Relaxed structures from a DFT study of one Y atom on free-standing monolayer 1T-TiS2 with one S vacancy in the upper face

They can include metastable forms and reference structures, such as a clean host or a free molecule. Learned potentials proposed many of the starting structures, and made any amorphous part.

A slab (S31Ti16Y, net moment 3 μB), relaxed in r2SCAN+rVV10:
48
Lattice="13.645 0 0 -6.8225 11.8169 0 0 0 17" pbc="T T F"
S -0.372 2.172 6.562
S 3.821 2.034 6.934
S 9.962 2.101 6.902
S 5.148 10.805 6.935
S -1.882 5.039 7.031
S 6.842 7.717 7.035
S 3.409 7.753 7.031
S 1.643 10.823 7.038
S 1.737 4.723 7.091
S 5.214 4.89 7.135
S -0.017 7.842 7.092
S 6.856 1.974 7.221
S 8.46 4.984 7.184
S -3.469 8.002 7.306
S -1.775 10.833 7.304
Ti 1.66 1.828 7.513
S -5.268 11.316 7.768
Ti 11.616 1.139 7.991
Ti 6.651 9.568 8.243
Ti -0.25 4.028 8.337
Ti 3.361 9.783 8.322
Ti 1.709 6.773 8.426
Ti 3.613 3.929 8.544
Ti 0.114 9.755 8.516
Ti 8.486 0.957 8.563
Ti 10.107 4.05 8.574
Ti 5.072 6.773 8.551
Ti -1.694 6.863 8.56
Ti 5.274 0.952 8.707
Ti 6.886 3.94 8.694
Ti 8.529 6.874 8.676
Ti -3.166 9.766 8.845
S 10.41 0.001 9.7
S 1.574 2.598 9.664
S 11.943 2.764 9.705
S 5.114 8.922 9.818
S 0.014 5.802 9.881
S 3.367 5.872 9.934
S 1.789 8.784 9.861
S 8.574 2.906 10.025
S -3.393 5.904 10.044
S 8.352 9.066 10.029
S 0.174 11.735 10.016
S 5.109 2.924 10.065
S 6.782 5.929 10.051
S -1.546 8.767 10.096
Y -5.41 11.755 10.338
S -2.954 11.685 10.438

A slab (S31Ti16Y, net moment 1.1 μB), relaxed in r2SCAN+rVV10:
48
Lattice="13.645 0 0 -6.8225 11.8169 0 0 0 17" pbc="T T F"
S 3.591 2.07 6.811
S 9.963 2.143 6.845
S 6.837 7.544 6.826
S -0.005 1.988 6.874
S -5.098 10.825 6.864
S 6.796 2.008 7.017
S 5.136 4.872 7.01
S 8.492 4.901 7.033
S -1.749 4.956 7.024
S 1.738 4.967 6.963
S -3.407 7.833 7.028
S 0.005 7.883 7.027
S 3.436 7.887 7.04
S -1.649 10.843 6.967
S 1.725 10.857 7.045
S 5.308 10.94 7.466
Ti 1.973 1.139 7.984
Ti 11.684 1.377 8.005
Ti 7.038 9.428 7.971
Ti 0.038 4.029 8.32
Ti -3.306 9.846 8.328
Ti 5.21 0.973 8.436
Ti 8.43 1.007 8.444
Ti 3.442 4.019 8.427
Ti 5.08 6.784 8.429
Ti -1.707 6.899 8.444
Ti 1.67 6.897 8.435
Ti -0.007 9.826 8.442
Ti 3.256 9.761 8.446
Ti 6.794 3.916 8.53
Ti 10.143 4.046 8.484
Ti 8.564 6.762 8.481
S 3.259 0.047 9.661
S 1.668 2.806 9.657
S 8.436 9.004 9.748
S 10.262 0.111 9.833
S -1.636 2.836 9.756
S -0.004 5.867 9.835
S 5.216 8.81 9.816
S -1.747 8.883 9.839
S 5.072 2.932 9.861
S 8.508 2.957 9.894
S -3.378 5.936 9.924
S 3.373 5.877 9.867
S 6.806 5.894 9.886
S 1.696 8.852 9.918
S -0.043 11.8 9.881
Y 5.839 11.215 10.189

A slab (S31Ti16Y), relaxed in r2SCAN+rVV10:
48
Lattice="13.645 0 0 -6.8225 11.8169 0 0 0 17" pbc="T T F"
S 3.7 2.124 6.83
S 9.947 2.127 6.84
S 6.82 7.674 6.819
S -5.095 10.813 6.857
S 5.097 10.822 6.868
S 6.823 2.017 7.043
S -1.714 4.894 7.044
S 5.166 4.939 7.031
S 8.481 4.936 7.024
S -3.392 7.822 6.975
S 3.385 7.826 6.978
S -0.003 7.874 7.021
S -1.659 10.85 7.023
S 1.659 10.857 7.021
S 1.703 4.895 7.054
S 0.006 1.749 7.451
Ti 2.176 0.997 7.971
Ti 11.478 1.011 7.99
Ti 6.825 9.54 7.984
Ti -3.356 9.774 8.336
Ti 3.344 9.787 8.323
Ti 3.482 4.012 8.444
Ti 10.165 3.999 8.441
Ti 5.057 6.827 8.449
Ti -1.701 6.921 8.433
Ti 1.671 6.93 8.425
Ti -0.013 9.859 8.45
Ti 5.251 1.02 8.487
Ti 8.396 1.012 8.482
Ti 6.829 3.973 8.541
Ti -0.016 4.106 8.451
Ti 8.586 6.818 8.451
S 5.227 8.978 9.654
S 8.408 8.972 9.663
S 3.246 0.003 9.754
S 1.791 2.887 9.821
S 11.851 2.878 9.831
S -1.742 8.885 9.84
S 1.739 8.882 9.834
S 3.56 11.814 9.755
S 5.12 2.968 9.898
S 8.518 2.968 9.901
S 0.001 5.913 9.914
S -3.422 5.955 9.884
S 3.415 5.954 9.879
S 6.818 5.957 9.873
S -0.005 11.776 9.933
Y 0.012 1.138 10.181

A slab (S31Ti16Y), relaxed in r2SCAN+rVV10:
48
Lattice="13.645 0 0 -6.8225 11.8169 0 0 0 17" pbc="T T F"
S -5.068 10.845 6.648
S -0.043 1.992 6.715
S 10.032 2.064 6.737
S 6.798 7.633 6.668
S 5.07 10.886 6.693
S 3.567 2.076 6.776
S -1.744 4.958 6.832
S -3.395 7.851 6.814
S 6.791 2.001 6.95
S 8.468 4.849 6.864
S 5.11 4.912 6.937
S 1.737 4.967 6.884
S 0.019 7.911 6.889
S 3.426 7.895 6.919
S -1.662 10.88 6.885
S 1.662 10.874 6.898
Ti 6.809 9.663 7.667
Ti 1.829 1.135 7.842
Ti 11.683 1.152 7.907
Ti -3.352 9.831 8.121
Ti -0.023 3.99 8.182
Ti 8.532 6.8 8.205
Ti 3.363 9.895 8.222
Ti 10.184 4.026 8.301
Ti 5.12 6.839 8.315
Ti -1.692 6.904 8.257
Ti 1.703 6.917 8.305
Ti -0.004 9.846 8.338
Ti 5.148 1.023 8.36
Ti 8.417 0.999 8.368
Ti 6.818 3.927 8.424
Ti 3.429 4.009 8.364
S 8.457 8.902 9.489
S 10.384 0.074 9.596
S 1.584 2.789 9.567
S 11.958 2.854 9.553
S 5.353 9.177 9.571
S -3.734 11.798 9.625
S -3.408 5.939 9.694
S -0.023 5.883 9.672
S 6.836 5.968 9.731
S -1.782 8.896 9.667
S 1.758 8.916 9.708
S 5.062 2.952 9.793
S 8.529 2.98 9.773
S 3.39 5.961 9.752
S -0.032 11.802 9.79
Y -6.249 11.039 10.352

A slab (S31Ti16Y, net moment 1 μB), relaxed in r2SCAN+rVV10:
48
Lattice="13.645 0 0 -6.8225 11.8169 0 0 0 17" pbc="T T F"
Y 1.711 0.992 6.315
S 3.529 2.037 7.722
S 10.084 2.046 7.667
S 6.813 7.71 7.668
S 6.804 1.974 7.784
S -1.703 4.935 7.799
S 1.69 4.928 7.811
S 5.112 4.904 7.785
S 8.503 4.912 7.783
S -3.402 7.875 7.808
S -0.007 7.875 7.763
S 3.395 7.866 7.766
S -1.712 10.819 7.812
S 1.686 10.823 7.762
S 5.17 10.865 7.833
S -0.014 1.947 7.876
S -5.147 10.837 7.878
Ti 11.584 1.111 9.01
Ti 6.749 9.478 9.01
Ti 8.424 0.98 9.214
Ti 10.177 4.013 9.23
Ti 5.063 6.799 9.217
Ti 8.561 6.796 9.238
Ti -1.711 6.893 9.191
Ti 1.695 6.954 9.173
Ti 0.041 9.821 9.182
Ti 3.39 9.843 9.161
Ti 5.259 0.926 9.281
Ti 1.997 1.155 9.27
Ti 6.812 3.919 9.259
Ti -0.023 4.074 9.276
Ti 3.435 4.092 9.277
Ti -3.308 9.767 9.285
S 11.936 2.869 10.544
S 8.447 8.911 10.542
S 10.256 0.017 10.567
S 5.105 2.951 10.618
S 8.512 2.952 10.635
S -0.003 5.946 10.648
S 6.811 5.9 10.631
S 1.727 8.881 10.611
S 5.139 8.88 10.564
S 1.682 2.977 10.657
S -3.393 5.926 10.663
S 3.37 5.967 10.676
S -1.68 8.851 10.654
S -3.406 11.793 10.661
S 0.027 11.761 10.685

A slab (S31Ti16Y, net moment 3 μB), relaxed in r2SCAN+rVV10:
48
Lattice="13.645 0 0 -6.8225 11.8169 0 0 0 17" pbc="T T F"
Y -6.818 11.814 6.348
S 3.56 2.064 7.631
S 10.077 2.06 7.62
S 6.815 7.701 7.631
S -0.004 2.023 7.743
S 6.818 1.996 7.744
S 8.503 4.915 7.745
S -1.708 4.951 7.747
S -3.386 7.857 7.748
S 0.006 7.874 7.742
S -5.069 10.804 7.744
S -1.675 10.821 7.748
S 1.681 10.821 7.747
S 5.068 10.809 7.743
S 5.128 4.917 7.753
S 1.698 4.957 7.762
S 3.379 7.867 7.762
Ti 2.05 1.184 8.986
Ti 11.589 1.187 8.976
Ti 6.821 9.449 8.986
Ti 5.228 0.973 9.193
Ti 8.412 0.983 9.187
Ti 6.816 3.943 9.244
Ti 3.454 4.043 9.204
Ti 10.177 4.04 9.187
Ti -0.022 4.129 9.206
Ti 5.048 6.805 9.204
Ti 8.594 6.803 9.193
Ti -1.684 6.903 9.163
Ti 1.68 6.908 9.164
Ti -3.221 9.738 9.197
Ti 0.002 9.823 9.163
Ti 3.235 9.771 9.206
S 3.348 0.014 10.489
S 10.291 0.023 10.496
S 1.683 2.891 10.497
S 11.948 2.893 10.496
S 5.16 8.914 10.497
S 8.485 8.91 10.489
S 5.113 2.954 10.597
S 8.526 2.956 10.596
S -3.39 5.921 10.634
S 0.008 5.931 10.643
S 3.385 5.924 10.647
S 6.82 5.911 10.597
S 1.69 8.844 10.643
S 0 11.792 10.633
S -1.68 8.847 10.652

A slab (S31Ti16Y, net moment 3 μB), relaxed in r2SCAN+rVV10:
48
Lattice="13.645 0 0 -6.8225 11.8169 0 0 0 17" pbc="T T F"
S 3.663 2.162 6.759
S 9.978 2.163 6.758
S -4.993 10.864 6.944
S 4.988 10.864 6.936
S 0 1.834 6.981
S 6.819 2.062 6.953
S -1.706 4.978 6.966
S 1.704 4.977 6.965
S -0.005 7.912 6.988
S -1.639 10.871 6.965
S 1.63 10.871 6.96
S 5.167 5.014 7.082
S 8.475 5.013 7.081
S -3.435 7.919 7.105
S 3.426 7.919 7.096
S 6.821 8.007 7.842
Ti 2.085 1.206 7.964
Ti 11.558 1.207 7.96
Ti -0.003 3.944 8.315
Ti 3.233 9.985 8.35
Ti 5.237 1.071 8.409
Ti 8.408 1.071 8.405
Ti 3.407 4.031 8.407
Ti 10.234 4.028 8.407
Ti -1.62 6.92 8.438
Ti 1.613 6.92 8.432
Ti -3.238 9.983 8.359
Ti 6.823 3.911 8.513
Ti 4.832 6.782 8.534
Ti 8.804 6.774 8.542
Ti -0.001 9.862 8.455
Y 6.815 10.54 8.738
S 3.319 0.13 9.695
S 10.327 0.127 9.692
S 1.686 2.837 9.652
S 11.956 2.835 9.652
S 6.821 0.022 9.846
S -0.002 5.828 9.831
S -1.677 8.907 9.848
S 1.673 8.907 9.845
S 5.079 2.944 9.851
S 8.564 2.942 9.851
S -3.265 5.851 9.96
S 3.26 5.853 9.956
S 6.823 5.702 10.117
Ti 6.821 7.917 10.242
S 4.884 9.043 10.208
S -4.896 9.056 10.218

A slab (S31Ti16Y, net moment 3 μB), relaxed in r2SCAN+rVV10:
48
Lattice="13.645 0 0 -6.8225 11.8169 0 0 0 17" pbc="T T F"
S 3.713 2.246 6.256
S -5.085 10.868 6.414
S -1.486 10.935 6.356
S -0.075 1.899 6.511
S 10.052 2.049 6.457
S -1.719 4.946 6.538
S 1.711 5.034 6.548
S 6.9 2.045 6.559
S 8.497 4.867 6.604
S -3.527 7.851 6.612
S 0.028 7.916 6.569
S 1.766 10.832 6.684
S 5.228 5.105 6.754
S 3.493 7.979 6.823
S 5.21 10.809 6.977
Ti 2.048 1.271 7.339
Ti -3.138 10.022 7.52
Ti 11.614 1.168 7.752
S 6.958 8.173 7.758
Ti 5.235 1.109 7.926
Ti -0.014 3.967 7.88
Ti 10.256 3.937 8.027
Ti 3.415 4.061 7.962
Ti 8.723 6.585 8.023
Ti -1.667 6.925 7.973
Ti 0.05 9.838 8.048
Ti 8.411 1.019 8.089
Ti 6.818 3.875 8.134
Ti 1.611 6.91 8.052
Ti 3.335 9.986 8.213
Ti 4.85 6.832 8.27
Y 7.264 10.664 8.711
S 1.703 2.78 9.14
S -3.64 11.809 9.053
S -1.625 2.87 9.334
S -1.857 8.994 9.258
S 6.73 0.006 9.424
S 5.036 2.914 9.416
S -0.044 5.848 9.399
S 10.266 0.149 9.49
S 8.564 2.934 9.492
S -3.316 5.894 9.495
S 1.581 8.882 9.522
S 3.234 5.83 9.579
S 6.901 5.704 9.746
S 4.814 8.865 9.995
Ti 6.843 7.937 10.116
S -5.252 9.346 10.744

A slab (S31Ti16Y, net moment 3 μB), relaxed in r2SCAN+rVV10:
48
Lattice="13.645 0 0 -6.8225 11.8169 0 0 0 17" pbc="T T F"
S -4.694 10.943 6.562
Y 6.502 10.9 6.639
S -0.21 1.762 6.949
S 3.546 2.057 6.884
S -1.784 4.901 6.943
S 1.692 4.921 6.954
S -3.468 7.881 6.974
S 0.006 7.89 6.998
S -1.565 10.878 6.989
S 10.182 1.914 7.144
S 6.872 2.022 7.102
S 5.101 5.022 7.11
S 8.44 4.965 7.052
S 3.384 8.038 7.312
S 1.841 10.794 7.292
S 6.655 8.235 7.366
Ti 1.936 1.042 8.136
Ti -0.041 3.927 8.309
Ti -1.697 6.868 8.323
Ti -3.249 9.853 8.33
Ti 3.401 3.944 8.43
Ti 10.139 4.043 8.429
Ti 1.554 6.758 8.428
Ti 5.212 1.045 8.46
Ti 6.799 4.023 8.545
Ti 8.657 6.88 8.498
Ti -0.079 9.849 8.472
Ti 8.438 1.021 8.639
Ti 11.702 1.258 8.725
Ti 4.861 6.78 8.676
Ti 3.044 9.678 9.008
S 6.648 11.386 9.221
Ti 6.74 9.091 9.485
S 1.612 2.815 9.67
S -3.514 11.805 9.693
S -0.103 5.821 9.809
S -1.718 8.812 9.813
S 5.062 2.962 9.884
S 8.488 3.049 9.948
S -1.731 3.102 9.941
S -3.366 5.915 9.876
S 6.811 6.013 9.922
S 10.229 0.01 10.046
S 3.209 5.772 9.968
S -0.1 11.806 9.956
S 1.402 8.7 10.109
S -4.784 8.77 10.107
S 4.738 8.64 10.439
